Within PBEsol, the SrNiH6(11-20) surface (R-3m, #166) (9.3 Å film) is found to have a calculated direct band gap of 1.921 eV.

Within PET-OMat-S (machine-learned potential), Y6CoBiSb (P-6) is found to have a B0 of 57 GPa.

ordered MgS0.75Te0.125Se0.125 (I-42m, #121) was studied in PBEsol, where its average volume per atom equals 24.1 A^3/atom.

Li2Ga22Ge3 (P1, #1) (far pair) was studied in HSE06 (remark: doubtful: it includes the strain energy of another functional's geometry), where its energy change ΔE on forming the pair from isolated defects equals -0.371 eV.

Within PET-OMat-S (machine-learned potential), Ti5VGa6 (Immm) is found to have a G_VRH of 61.76 GPa, a polycrystalline Young's modulus (Hill) of 157.7 GPa, a Poisson's ratio νH in the Hill approximation of 0.277, a polycrystalline longitudinal sound velocity of 5.613 km/s, a S-wave velocity of the polycrystalline material of 3.118 km/s and an elastic-constant Debye temperature TD of 415.2 K.

Rb substituting for Ba in BaPt3Cu2 (P6/mmm) (1 in 6) was studied in HSE06, where its D(E) averaged from about 0.4 eV below to about 0.4 eV above EF equals 0.290 states/eV per atom.

A neutral vacant Mg site (Va_Mg) (site 1 of 2) in Mg3HfTi2N6 (C2/m, #12) (48-atom cell) was studied in MS-B86bl, where its calculated maximum gap around the Fermi energy equals 1.046 eV and its calculated electronic gap between occupied and empty levels equals 0.000 eV.

RbPdF6 (R-3m, #166) was studied in PET-MAD-S 1.6 (machine-learned potential), where its B0 equals 24 GPa.

Y2NiIn (P4/mmm, #123) was studied in HSE06, where its calculated energy gap equals 0.00 eV.

Substitutional Hf on the Sc site (Hf_Sc) (site 2 of 2) in Sc2TiVO6 (R3, #146) (12.5% Hf) was studied in HLE16 (remark: not the ground state), where its net μ_spin per cell equals 13 Bohr magnetons and its maximum site-projected spin moment equals 2.689 Bohr magnetons.

Substitutional Br on the B site (Br_B) in hexagonal TaB2 (1 in 16) was studied in PBEsol, where its substitution energy equals 8.75 eV.

A neutral Zn vacancy (next to 3 Si) in Ca2Zn2SiGe (P-6m2) (24-atom cell) was studied in PBEsol, where its D(E) averaged from about 0.4 eV below to about 0.4 eV above EF equals 0.305 states/eV per atom.

the ScTi2PtN(100) surface (I4/mcm, #140) (11.4 Å film) was studied in PBEsol, where its surface energy σ equals 2.18 J/m².

Within PBEsol, the FeF2(110) surface (C2/m, #12) (12.0 Å film) (remark: not the ground state) is found to have an E_vac − E_VBM of 4.66 eV.

TiWNiCu (P4mm, #99) was studied in HSE06 (remark: doubtful), where its G_VRH equals 74.26 GPa, its polycrystalline Young's modulus (Hill) equals 196.7 GPa, its C11 equals 310.1 GPa, its C12 equals 116.3 GPa, its C13 equals 139.4 GPa and its C33 equals 268.0 GPa.

Within HSE06, Ag5Cu2Au (Pmm2, #25) is found to have a calculated energy gap of 0.00 eV.